Computed values

1. α-cristobalite SiO2(101) with 4.9 single silanols per nm², N atom (in C12H16HfN; bonded to 2 H and Hf; accepting 2 H bonds from O) of the adsorbed product of the step O-Hf(MeCp)2(OMe)* + NH3 → O-Hf(MeCp)2(NH2)* + MeOH (earlier: Hf(MeCp)2Me(OMe) binds at O-H and loses Me as CH4), coverage 0.61 per nm²: r2SCAN on r2SCAN+rVV10 geometries (remark: the product may have lower forms) ground-state Bader charge of N -1.42 e, final-state partial charge on N from Bader analysis, including the charge of the core hole -1.32 e, core-hole-induced increase in the adsorbate's Bader electron count (overestimates CT) 0.13
2. amorphous Si3N4 with 4.3 NH2 and 4.3 NH per nm², N atom (bonded to 2 C and Mo; 3.1 Å above the adsorbate-free surface's top heavy atom; one of 2 alike) of intact adsorbed Mo(NMe2)4, coverage 0.86 per nm²: r2SCAN on r2SCAN+rVV10 geometries (remark: one small patch, and a learned potential made the glass; the surface is metastable, as it has a lower form; partly dissociated, with a bond stretched by over 18%; a bond of the surface opens) ground-state Bader charge of N -1.16 e, final-state partial charge on N from Bader analysis, including the charge of the core hole -1.16 e, core-hole-induced increase in the adsorbate's Bader electron count (overestimates CT) 0.17
3. wurtzite GaN (P63mc), Zn on Ga's site next to interstitial H, charge 0, atom: N with 1 H at 1.02 Å and 3 Ga at 1.95 Å, 1.0 Å from the defect: r2SCAN ground-state Bader charge of N -1.45 e, change in N Bader charge relative to the perfect crystal 0.16 e
4. bare RuAl(110) surface, N atom (in C6H18N3Si; bonded to 2 C and Si; N-C 1.44 to 1.45 Å, N-Si 1.74 Å) of reacted SiH(NMe2)3 (split into C6H18N3Si (on Ru) and H (on Ru)), surface coverage 1.00 nm⁻²: r2SCAN on r2SCAN+rVV10 geometries (remark: other products may be lower) ground-state Bader charge of N -1.53 e, final-state partial charge on N from Bader analysis, including the charge of the core hole -1.31 e, core-hole-induced increase in the adsorbate's Bader electron count (overestimates CT) 0.66
5. hydroxylated monoclinic ZrO2(-111), with 4.5 bridging OH per nm², N atom (in C9H17N2O3Zr; bonded to 2 C and Zr, and to Zr of the surface; one of 2 alike) of the adsorbed product of the step O-Zr(C5H5)(NMe2)2* + O3 → O-Zr(NMe2)2(C5H5O3)* (earlier: ZrCp(NMe2)3 binds at O-H and loses NMe2 as HNMe2), coverage 0.75 per nm²: r2SCAN on r2SCAN+rVV10 geometries (remark: the product may have lower forms) ground-state Bader charge of N -1.30 e, final-state partial charge on N from Bader analysis, including the charge of the core hole -1.22 e, core-hole-induced increase in the adsorbate's Bader electron count (overestimates CT) 0.23, highest minus lowest initial-state N 1s core-level shift (CLS) among like atoms 0.06 eV
6. bare (001) surface of C54-TiSi2, N atom (in C8H24N4Ta; bonded to 2 C and Ta; N-C 1.44 to 1.45 Å, N-Ta 2.03 Å) of reacted Ta(NMe2)5 (split into C8H24N4Ta (on Si and Ti) and C2H6N (on Ti)), surface coverage 0.64 nm⁻²: r2SCAN on r2SCAN+rVV10 geometries (remark: the thin slab distorts; the surface is metastable, as it has a lower form; other products may be lower) ground-state Bader charge of N -1.26 e, final-state partial charge on N from Bader analysis, including the charge of the core hole -1.18 e, core-hole-induced increase in the adsorbate's Bader electron count (overestimates CT) 0.77
7. clean Mo(110), N atom (bonded to 2 H and C, and to Mo of the surface) of intact adsorbed BuNH2, surface coverage 0.89 nm⁻²: r2SCAN on r2SCAN+rVV10 geometries ground-state Bader charge of N -1.25 e, final-state partial charge on N from Bader analysis, including the charge of the core hole -1.34 e, core-hole-induced increase in the adsorbate's Bader electron count (overestimates CT) 0.47
8. (2×1)-reconstructed Si0.5Ge0.5(100) with each dimer atom capped by a single H, N atom (in F2N; bonded to 2 F, and to Ge of the surface) of reacted NF3 (split into F2N (on Ge) and F (on Si)), surface coverage 0.82 nm⁻²: r2SCAN on r2SCAN+rVV10 geometries (remark: one random arrangement of the alloy; other products may be lower) ground-state Bader charge of N 0.17 e